DFT results

Calculations on the (101) Co<sub>8</sub>Ta surface [I4/mmm, no. 139] (thickness t = 9.6 Å) with r2SCAN+rVV10 yield a surface energy of 2.95 J/m². With hybrid DFT (HSE06), we obtain for the (110) AlPt<sub>5</sub> surface [C2/m, no. 12] (thickness t = 10.9 Å) (remark: doubtful: it includes the strain energy of another functional's geometry) a surface energy of 1.91 J/m². Calculations on a neutral Pd antisite on the In site (PdIn) in In<sub>3</sub>Au<sub>3</sub>Pd<sub>2</sub> [P31m, no. 157] (supercell of 24 atoms) with hybrid DFT (HSE06) yield a N(E) within ~0.4 eV of E<sub>F</sub> of 0.262 states/eV per atom. Calculations on Fe<sub>7</sub>V<sub>6</sub> [R-3m, no. 166] with DFT (PBEsol) (remark: doubtful) yield a transverse sound velocity v<sub>t</sub> of the polycrystalline aggregate of 3.897 km/s and a θ<sub>D</sub>^el of 574.2 K. Calculations on VHfSi<sub>2</sub>O<sub>7</sub> [C2, no. 5] with HISS yield a calculated maximum bandgap in the neighbourhood of the Fermi energy of 4.461 eV, a calculated energy gap between occupied and unoccupied states of 4.461 eV and a highest spin moment of any atom of 2.460 μB. Calculations on a Br substitutional on F (BrF) in strontium hydride fluoride [P4/nmm, no. 129] (1 in every 8 substituted) with DFT (r2SCAN) yield an a of 4.239 Å, a unit-cell parameter c of 5.976 Å, an average distance from the impurity site to the 4 nearest atoms of 2.803 Å and a change in average atomic volume of 8.639 %. With DFT (PBEsol), we obtain for LaCoAs2 [I4/mmm] (remark: doubtful: it relaxed to a cell whose proportions differ from the given one's by over 8%) a N(E) within ~0.4 eV of E<sub>F</sub> of 0.703 states/eV per atom, a near-E<sub>F</sub> spin polarization of 12.09 % and a highest spin moment of any atom of 0.495 μB. Calculations on the (11-20) surface of CoAs2O6 [P-31m] (7.2 Å film) with hybrid DFT (HSE06) (remark: not the ground state) yield an ionization potential (IP) of 8.39 eV.